DFT results

Compound & Symmetry & System & Functional & Remark & E$_{surf}$ [J m⁻²] \\
\hline
SrCuCrAs2 & I-4m2 & (100) surface, 6.0 Å film & WC & doubtful: it includes the strain energy of another functional's geometry & 1.21 \\
trirutile WV$_{2}$O$_{6}$(100) surface & - & film 7.0 angstroms in thickness & MACE-MPA-0 (machine-learned potential) & - & 1.09 \\
TaMo2C & P63/mmc & (11-20) surface, 4.5 Å film & hybrid DFT (HSE06) & doubtful: it includes the strain energy of another functional's geometry & 3.05 \\
cubic NiCuAl$_{2}$(110) surface & Fm-3m & film 6.2 angstroms in thickness & DFT (PBEsol) & - & 1.51 \\
tetragonal LaZnSi(100) surface & I-4m2 & film 4.2 angstroms in thickness & MACE-MPA-0 (machine-learned potential) & - & 1.03 \\
monoclinic Ga$_{8}$Al$_{3}$(100) surface & C2/m & film 4.3 angstroms in thickness & DFT (r2SCAN) & - & 0.67 \\
AgIn4 & I4/m & (100) surface, 3.4 Å film & WC & doubtful: it includes the strain energy of another functional's geometry & 0.60 \\
monoclinic IrP$_{2}$(010) surface & P2$_{1}$/c & film 5.8 angstroms in thickness & HISS & doubtful: it includes the strain energy of another functional's geometry & 1.94 \\
hexagonal ordered Zr$_{2}$CTe$_{0.5}$Se$_{0.5}$(11-20) surface & P-6m2 & film 8.7 angstroms in thickness & DFT (LDA) & doubtful: it includes the strain energy of another functional's geometry & 2.10 \\
monoclinic CoNiSi$_{2}$(100) surface & P2$_{1}$ & film 8.8 angstroms in thickness & DFT (LDA) & doubtful: it includes the strain energy of another functional's geometry & 2.66 \\
monoclinic Hf$_{3}$Se$_{4}$(001) surface & C2/m & film 11.8 angstroms in thickness & HISS & doubtful: it includes the strain energy of another functional's geometry & 1.31 \\
Cs2HgF6 & Fm-3m & (110) surface, 6.4 Å film & mBEEF & doubtful: it includes the strain energy of another functional's geometry & 0.16 \\
trigonal CuZnOS(11-20) surface & P3m1 & film 5.0 angstroms in thickness & vdW-DF2 & doubtful: it includes the strain energy of another functional's geometry & 0.56 \\
rhombohedral Ra$_{2}$AsI(11-20) surface & R-3m & film 9.8 angstroms in thickness & r²SCAN+D3(BJ)-ATM & - & 0.57 \\
ScZrGa4 & Imm2 & (010) surface, 9.8 Å film & r²SCAN+SOC & doubtful: it includes the strain energy of another functional's geometry & 1.61 \\
MgNiP & P4/nmm & (100) surface, 5.6 Å film & DFT (r2SCAN) & - & 1.20 \\
monoclinic Mg$_{2}$Y$_{6}$C(001) surface & C2/m & film 17.1 angstroms in thickness & DFT (PBEsol) & - & 1.01 \\
monoclinic Sc$_{6}$PtSe$_{5}$(010) surface & C2/m & film 17.2 angstroms in thickness & hybrid DFT (HSE06) & doubtful: it includes the strain energy of another functional's geometry & 0.77 \\
HfCoSi & Pnma & (001) surface, 7.0 Å film & DFT (LDA) & doubtful: it includes the strain energy of another functional's geometry & 3.02 \\
monoclinic Li$_{4}$SeO$_{5}$(001) surface & C2/c & film 15.5 angstroms in thickness & DFT (LDA) & doubtful: it includes the strain energy of another functional's geometry & 0.91 \\
KMnF4 & P21/c & (010) surface, 7.7 Å film & DFT (r2SCAN) & - & 0.36 \\
full-Heusler ScPd$_{2}$Pb(110) surface & - & film 7.0 angstroms in thickness & hybrid DFT (HSE06) & doubtful: it includes the strain energy of another functional's geometry & 1.07 \\
rhombohedral CaSn$_{2}$Bi$_{2}$(10-11) surface & R-3m & film 11.6 angstroms in thickness & DFT (r2SCAN) & - & 0.73 \\
perovskite SrIrO3 & Pnma & (100) surface, 5.6 Å film & DFT (LDA) & doubtful: it includes the strain energy of another functional's geometry & 1.47 \\
monoclinic Ti$_{8}$Ir$_{2}$Ga(110) surface & C2/m & film 12.3 angstroms in thickness & PET-OMAD-S (machine-learned potential) & - & 2.15 \\
monoclinic VPt$_{4}$Pd$_{2}$(001) surface & C2/m & film 12.2 angstroms in thickness & hybrid DFT (HSE06) & doubtful: it includes the strain energy of another functional's geometry & 2.00 \\
tetragonal Pd$_{4}$Ag$_{3}$Ga(100) surface & I4/mmm & film 10.4 angstroms in thickness & hybrid DFT (HSE06) & doubtful: it includes the strain energy of another functional's geometry & 1.06 \\
trigonal IrRhPd(10-10) surface & P-3m1 & film 4.7 angstroms in thickness & DFT (LDA) & doubtful: it includes the strain energy of another functional's geometry & 2.92 \\
La3Zn2Al & P4/mmm & (110) surface, 13.0 Å film & PET-OMat-S (machine-learned potential) & - & 0.70 \\
monoclinic FrCdI$_{3}$(110) surface & C2/m & film 17.4 angstroms in thickness & HISS+SOC & doubtful: it includes the strain energy of another functional's geometry & 0.06 \\
RuCoCu2Al6 & P3m1 & (11-20) surface, 4.1 Å film & hybrid DFT (HSE06) & doubtful: it includes the strain energy of another functional's geometry & 1.67 \\
orthorhombic Ca$_{2}$Ir$_{2}$Ni(100) surface & Immm & film 4.3 angstroms in thickness & DFT (PBEsol) & - & 1.42 \\